Calculated properties

At the PBEsol (partly with r2SCAN force constants) + T-matrix and Boltzmann transport level, interstitial H in wurtzite AlN (P63mc) (charge +1, no free-carrier scattering, 1e20 defects/cm³, 300 K, relaxation-time approximation) (remark: the same calculation in r2SCAN missed its lab check on dopants that give free carriers; the defect's scattering is probably a little low; rough, as an atom is too loosely held to be harmonic) shows a 50% accumulation frequency of the lattice thermal conductivity of 6.2 THz and a phonon mean free path ℓ at which the normalised accumulated κ is 50% of 70 nm.
According to ωB97M-V//ωB97X-D3(BJ), the dipolar dissociation (DD) channel e⁻ + WOS → O⁻ + [WS]⁺ + e⁻ (gas phase) (remark: not checked against measurements; a ground state's spin is unsure; spin-contaminated) has a 0 K thermochemical threshold energy of 13.01 eV.
According to transition-state theory on rev-vdW-DF2//r2SCAN+rVV10, the reaction O-H* + Ru(EtCp)(dmpd) → O-Ru(EtCp)* + Hdmpd (Ru(EtCp)(dmpd) = (2,4-dimethylpentadienyl)(ethylcyclopentadienyl)ruthenium) on methylated amorphous SiO2 (a model of SiOCH), with 2.8 Si-CH3 and 1.4 OH per nm² (1.45 nm² cell, gas at 10 Pa) (remark: this method missed its lab check on sticking probabilities; one patch of a glass that a learned potential made; the product can fall back, so it assumes a further step that takes 1 s; the saddle may be that of another motion; the slab may have a lower form) has a log10(net TOF / s⁻¹) at 150 °C, without competing reactions of -9.1, a log10(net TOF / s⁻¹) at 250 °C, without competing reactions of -6.7, a log10(net TOF / s⁻¹) at 350 °C, without competing reactions of -5.6 and a log10(net TOF / s⁻¹) at 450 °C, without competing reactions of -5.0.
At the PBE0-D3(BJ)//ωB97X-D3(BJ) (ωB97X-V for some structures) level, the gas-phase oxidative addition Ru(cymene) + NH3 → RuH(cymene)(NH2) (cymene: p-cymene) (remark: the same calculation in ωB97M-V missed its lab check on activation energies) shows an activation enthalpy ΔH‡ at 298 K for the triplet pathway from isolated reactants of 0.0 kJ mol⁻¹.
According to r2SCAN+rVV10, a free-standing (112) film of 3 cation layers cut from anatase (I41/amd) TiO2 (bare) (remark: not checked against measurements; the k-mesh can miss a band edge) has an E$_{ea}$ relative to the bulk conduction-band edge (mean of both sides) of 5.65 eV.
According to HISS, the complex formed by a Nb-for-Hf substitution and a vacant O site (NbHf–VO) in monoclinic HfO$_2$ (P2$_1$/c, no. 14) (on the O site with 4 Hf neighbours at a mean 2.20 Å, net spin 1 μB at charge -2 and 2 μB at charge -3, in a metastable form at charge -3) (remark: such values missed their lab check) has a vertical photoionization energy for electron emission from charge state -3 of 0.92 eV.
At the DD-PBE0 on HSE06 geometries level, interstitial Pt (Pt$_{\mathrm{i}}$) in beta-Si$_3$N$_4$ (P6$_3$/m, no. 176) (charge -1, spin 1/2, about C3h symmetry, nucleus: N with 3 Si at 1.73 to 1.74 Å, 5.99 Å from the atom with the most spin, mean of 6 alike) (remark: this charge is never the stable one) shows an isotropic ¹⁴N hfcc of 0.77 MHz, an axial part b of the ¹⁴N hyperfine interaction (A∥ = a$_{iso}$ + 2b) of 0.08 MHz, a ¹⁴N NQCC of -2.40 MHz and a ∫(ρ↑ − ρ↓) dV over the atom's Voronoi cell of 0.002 electrons.
At the r2SCAN+rVV10 level, Ag6 cluster on H-terminated Si(111) (one H per top Si atom) (lowest form found, unreacted with the surface) (remark: this method missed its lab check; a larger cell may hold a lower, longer shape; rests on an intact structure that is metastable against reacting with the surface) shows a binding energy per atom relative to isolated adatoms (positive = bound) of 1.21 eV, an adatom detachment energy (one atom, final state an isolated adatom) of 2.00 eV, a formation energy per atom relative to the bulk metal of 1.33 eV, an average binding energy per atom of the supported cluster, free-atom reference (positive = bound) of 1.84 eV, a binding energy relative to separate adsorbed clusters of 4 and 2 atoms (positive if bound) of 2.11 eV and a binding energy relative to separate adsorbed clusters of 3 and 3 atoms (positive if bound) of 2.34 eV.